Computed values

Crystal & Space group & System & Theory & Remark & Result \\
\hline
Rh & Fm-3m & zinc replacing rhodium at the intrinsic stacking fault on the (111) plane & RPBE on r2SCAN geometries & not checked against measurements & segregation energy at the site closest to the fault plane (negative = bound) -0.138 eV \\
the gas-phase dissociative ionization e⁻ + TaCl4(OH) → TaCl3(OH)⁺ + Cl + 2 e⁻ & - & - & PBE0-D3(BJ)//ωB97X-D3(BJ) & not checked against measurements & Eth (thermochemical, 0 K) 10.52 eV \\